Benchmark for CoFe2O4 (Fd-3m)

Density: experiment: 5.29 g/cm³ (inverse spinel, 298 K, X-ray density); 5300 kg/m³, or 5.3 g/cm³ (literature input to plate model); 5.236 g/cm³ (cubic spinel, ceramic, 298 K, X-ray density); 5.27 g/cm³ (spinel, X-ray density) | calculated: DFT-PBE 5.785 g/cm³; DFT-PBEsol 6.049 g/cm³
Net moment: experiment: 0.529 μB (saturation moment per atom, inverse spinel, extrapolated to 0 K) | calculated: optB86b-vdW 0.714 μB/atom; DFT-r2SCAN 1.365 μB/atom; LAK 1.143 μB/atom; WC 0.714 μB/atom; RPBE 0.714 μB/atom; PBE+U 1.857 μB/atom; DFT-PBE 0.714 μB/atom; DFT-PBEsol 0.714 μB/atom; PW91 0.714 μB/atom; LDA (VWN) 0.714 μB/atom; DFT (LDA) 0.714 μB/atom
Lattice constant a: experiment: 8.415 Å (cubic spinel, ceramic, 298 K, XRD) | calculated: DFT-PBEsol 8.017 Å; DFT-PBE 8.137 Å